compound	symmetry	system	theory	remark	result
B6 Cl1 K3 O10	R3m	free holes	HSE06 + SOC	The holes are so heavy that they may hop rather than move in bands, which the calculation assumes	thermopower at 300 K for a doping level of 1e+18 cm⁻³ 784 uV/K; thermopower at 300 K for a doping level of 1e+19 cm⁻³ 585 uV/K; thermopower at 300 K for a doping level of 1e+20 cm⁻³ 387 uV/K; thermopower at 300 K for a doping level of 1e+21 cm⁻³ 189 uV/K
As3 La1 Mg3	P6_3/mmc	free holes	HSE06 + SOC	-	(S²σ/τ)_max at T = 300 K 6.8 ×10¹⁰ W/(m K² s); (S²σ/τ)_max at T = 600 K 13 ×10¹⁰ W/(m K² s); (S²σ/τ)_max at T = 900 K 28 ×10¹⁰ W/(m K² s)